Simulation summary

amorphous InGaZnO4 quenched at 3 K/ps, In atom (bonded to 5 O; to 6 O without the defect; 2.24 Å from the defect) at an O vacancy (charge +2; the missing O was bonded to 1 In, 2 Ga and 1 Zn; nearest metals In at 2.2 Å, Zn at 2.4 Å, Ga at 2.5 Å, Ga at 2.8 Å and In at 3.1 Å) by DFT (r2SCAN) (remark: such values missed their lab check, which had only other elements; a learned potential made the glass) -> ¹¹⁵In NQCC (C_Q) -195 MHz, EFG tensor asymmetry 0.12
Li4Ba3Sn8 (C2/m), r2SCAN-optimized geometry with lattice parameters b < c < a by r²SCAN with spin–orbit coupling -> Fermi velocity averaged over the Fermi surface 4.64 ×10⁵ m/s
[Hf(CO3)(OH)2(H2O)3](aq), pentagonal bipyramidal, singlet, ligand bound by 2 O; ligand, in any protonation state: carbonate by B3LYP-D4/C-PCM with 12 explicit outer waters -> mean coordination bond length ⟨Hf–O_lig⟩ 2.194 Å, average Hf–OH bond length 2.078 Å, mean Hf–O(water) bond distance 2.231 Å, number of solute–H···OH₂ hydrogen bonds to the outer waters 5, number of hydrogen bonds accepted from outer-sphere water molecules 7
SiCl3* dissociation into SiCl2* and Cl* on the Si-terminated C49-TiSi2(021) surface (a < c < b) by RPBE//rev-vdW-DF2 -> forward barrier Ea,fwd, referenced to the adsorbed reactant 0.42 eV